Simulation summary

At the r2SCAN+U level, monoclinic NaFeTcCl6 (C2) shows a crystallographic density Dx of 3.07 g cm⁻³ and a formation energy with respect to competing phases of 41 meV per atom. According to PBE, hexagonal YCoSn (P-62m) has a crystallographic density Dx of 7.44 g cm⁻³, a formation energy with respect to competing phases of 36 meV per atom, a cohesive energy of 4.60 eV atom⁻¹ and a total DOS at the Fermi energy of 0.90 per eV per atom. At the r2SCAN+rVV10 level, rhombohedral La2GeI2 (R-3m) shows a crystallographic density Dx of 5.35 g cm⁻³, a formation energy with respect to competing phases of -16 meV per atom and a cohesive energy of 4.58 eV atom⁻¹. At the r2SCAN level, Li3Pt2H12 (P-4m2) shows a crystallographic density Dx of 5.03 g cm⁻³, a formation energy with respect to competing phases of 141 meV per atom, a cohesive energy of 2.79 eV atom⁻¹ and a total DOS at the Fermi energy of 0.09 per eV per atom.